Q: What does HSE06 give for the complex formed by an oxygen atom occupying a carbon lattice site and an aluminum atom occupying a silicon lattice site in 4H-SiC (minimum-energy configuration at every charge state) (remark: not checked against measurements)?
A: The thermodynamic transition level ε(+1/0) relative to the valence band maximum at a hydrostatic volumetric strain of -1.5% is 2.643 eV, the thermodynamic transition level ε(+1/0) relative to the valence band maximum at a hydrostatic volumetric strain of +1.5% is 2.504 eV, the defect level E(+1/0) − Ev, (001) biaxial strain of -2% is 2.678 eV, the defect level E(+1/0) − Ev, (001) biaxial strain of +2% is 2.259 eV, the thermodynamic transition level (+1/0) relative to the valence band maximum, uniaxial stress along [100] giving -1% strain, energetically preferred orientation is 2.492 eV and the thermodynamic transition level (+1/0) relative to the valence band maximum, uniaxial stress along [100] giving +1% strain, energetically preferred orientation is 2.437 eV.

Task: estimate the HSE06 result for the complex formed by an oxygen-on-nitrogen antisite defect and a boron atom occupying a silicon lattice site in sinoite (Si2N2O) (minimum-energy configuration at every charge state) (remark: the supercell may bias an open shell's anisotropy; not checked against measurements).
Answer: thermodynamic transition level ε(+1/0) relative to the valence band maximum at a hydrostatic volumetric strain of -1.5% 0.038 eV, thermodynamic transition level ε(+1/0) relative to the valence band maximum at a hydrostatic volumetric strain of +1.5% 0.006 eV, defect level E(+1/0) − Ev, (001) biaxial strain of -2% 0.126 eV, defect level E(+1/0) − Ev, (001) biaxial strain of +2% 0.007 eV and Fermi level above EV at which the stable charge state changes between +1 and 0, at -1% strain under uniaxial stress along [100] 0.040 eV

Q: What does HSE06 give for the complex formed by a magnesium atom occupying an aluminum lattice site and a magnesium atom occupying an aluminum lattice site in θ-Al2O3 (minimum-energy configuration at every charge state) (remark: the pair may not be bound; the supercell may bias an open shell's anisotropy; not checked against measurements)?
A: The thermodynamic transition level ε(0/-1) relative to the valence band maximum at a hydrostatic volumetric strain of -1.5% is 0.698 eV, the thermodynamic transition level ε(0/-1) relative to the valence band maximum at a hydrostatic volumetric strain of +1.5% is 0.716 eV, the defect level E(0/-1) − Ev, (001) biaxial strain of -2% is 0.704 eV, the Fermi level above EV at which the stable charge state changes between 0 and -1, at -1% strain under uniaxial stress along [100] is 0.704 eV and the Fermi level above EV at which the stable charge state changes between 0 and -1, at +1% strain under uniaxial stress along [100] is 0.709 eV.

Task: estimate the HSE06 result for the complex formed by an oxygen self-interstitial and a silicon atom occupying an yttrium lattice site in cubic Y2O3 (space group Ia-3) (minimum-energy configuration at every charge state) (remark: not checked against measurements).
Answer: thermodynamic transition level ε(+1/-1) relative to the valence band maximum at a hydrostatic volumetric strain of -1.5% 1.859 eV, thermodynamic transition level ε(+1/-1) relative to the valence band maximum at a hydrostatic volumetric strain of +1.5% 1.760 eV, thermodynamic transition level +1/-1 above the valence band edge for -2% biaxial strain on (001), in the most stable defect orientation 1.851 eV, thermodynamic transition level +1/-1 above the valence band edge for +2% biaxial strain on (001), in the most stable defect orientation 1.684 eV, thermodynamic transition level (+1/-1) relative to the valence band maximum, uniaxial stress along [110] giving -1% strain, energetically preferred orientation 1.795 eV and thermodynamic transition level (+1/-1) relative to the valence band maximum, uniaxial stress along [110] giving +1% strain, energetically preferred orientation 1.766 eV

Q: What does HSE06 give for Sb on Ga's site in zinc-blende GaAs (space group F-43m) (in its lowest form at each charge)?
A: The thermodynamic transition level ε(+1/0) relative to the valence band maximum at a hydrostatic volumetric strain of -1.5% is 1.115 eV, the thermodynamic transition level ε(+1/0) relative to the valence band maximum at a hydrostatic volumetric strain of +1.5% is 1.072 eV, the defect level E(+1/0) − Ev, (001) biaxial strain of -2% is 1.033 eV, the defect level E(+1/0) − Ev, (001) biaxial strain of +2% is 0.912 eV, the Fermi level above EV at which the stable charge state changes between +1 and 0, at -1% strain under uniaxial stress along [110] is 1.036 eV and the Fermi level above EV at which the stable charge state changes between +1 and 0, at +1% strain under uniaxial stress along [110] is 1.042 eV.

Q: What does HSE06 give for the complex formed by an interstitial beryllium atom and an iron atom occupying a gallium lattice site in wurtzite GaN (minimum-energy configuration at every charge state) (remark: not checked against measurements)?
A: The thermodynamic transition level ε(+2/+1) relative to the valence band maximum at a hydrostatic volumetric strain of -1.5% is 1.178 eV, the thermodynamic transition level ε(+2/+1) relative to the valence band maximum at a hydrostatic volumetric strain of +1.5% is 1.200 eV, the defect level E(+2/+1) − Ev, (001) biaxial strain of -2% is 1.048 eV, the defect level E(+2/+1) − Ev, (001) biaxial strain of +2% is 1.180 eV, the thermodynamic transition level (+2/+1) relative to the valence band maximum, uniaxial stress along [100] giving -1% strain, energetically preferred orientation is 1.135 eV and the thermodynamic transition level (+2/+1) relative to the valence band maximum, uniaxial stress along [100] giving +1% strain, energetically preferred orientation is 1.178 eV.

Task: estimate the HSE06 result for the complex formed by a hafnium atom occupying an aluminum lattice site and a beryllium atom occupying an aluminum lattice site in wurtzite AlN (space group P63mc) (minimum-energy configuration at every charge state) (remark: its two charges lie on unlike sites or axes; not checked against measurements).
Answer: thermodynamic transition level ε(+1/0) relative to the valence band maximum at a hydrostatic volumetric strain of -1.5% 0.384 eV, thermodynamic transition level ε(+1/0) relative to the valence band maximum at a hydrostatic volumetric strain of +1.5% 0.512 eV, defect level E(+1/0) − Ev, (001) biaxial strain of -2% 0.624 eV, defect level E(+1/0) − Ev, (001) biaxial strain of +2% 0.236 eV, thermodynamic transition level (+1/0) relative to the valence band maximum, uniaxial stress along [100] giving -1% strain, energetically preferred orientation 0.487 eV and thermodynamic transition level (+1/0) relative to the valence band maximum, uniaxial stress along [100] giving +1% strain, energetically preferred orientation 0.411 eV

Q: What does HSE06 give for the complex formed by a zinc atom occupying a gallium lattice site and a silicon atom occupying a gallium lattice site in monoclinic Ga2O3 (minimum-energy configuration at every charge state) (remark: the supercell may bias an open shell's anisotropy; not checked against measurements)?
A: The thermodynamic transition level ε(+1/0) relative to the valence band maximum at a hydrostatic volumetric strain of -1.5% is 0.707 eV, the thermodynamic transition level ε(+1/0) relative to the valence band maximum at a hydrostatic volumetric strain of +1.5% is 0.765 eV, the defect level E(+1/0) − Ev, (001) biaxial strain of -2% is 0.621 eV, the defect level E(+1/0) − Ev, (001) biaxial strain of +2% is 0.783 eV, the Fermi level above EV at which the stable charge state changes between +1 and 0, at -1% strain under uniaxial stress along [100] is 0.698 eV and the Fermi level above EV at which the stable charge state changes between +1 and 0, at +1% strain under uniaxial stress along [100] is 0.775 eV.